First-principles data

Compound, Symmetry, Method, Result
Ca3MoO6, C2/m, r²SCAN shifted to the HSE06 gap, "index of refraction along b at a wavelength of 589 nm 2.19; refractive index (589 nm, 17° from c) 2.19; real part of the refractive index at 589 nm with the electric field 50° off the a axis 2.25"
Mg2Ti4O9, P-3c1, r²SCAN+U, net spin moment 0.13 Bohr magnetons per atom
Li4Be3(AsO4)3Cl, P-43n, DFT (r2SCAN), Pugh's ductility index (B/G) 1.69; P-wave velocity VP 6.26 km/s; sound velocity vT (shear mode) 3.60 km/s; average elastic wave velocity vm 3.99 km/s; θD 518 K; κ_min 1.4 W/mK
NaCuUS3, Cmcm, DFT (r2SCAN), net spin moment 0.33 Bohr magnetons per atom
Y2TiNbGe2, P-4m2, DFT (r2SCAN), mean atomic volume 21.1 A^3/atom
GeTe2F12, Pnnm, DFT (r2SCAN), bulk modulus K 21 GPa
LiInNb3Cl9, P-1, DFT (r2SCAN), mean energy of the filled chlorine 3p states measured from the valence band edge -4.47 eV
Ca3MgO4, P4/mmm, DFT (r2SCAN), band gap pressure coefficient -5.6 meV/GPa; calculated bandgap volume deformation potential αV 0.69 eV; calculated slope of the minimum direct gap vs. ln(V/V0) 0.69 eV; bulk modulus B 122 GPa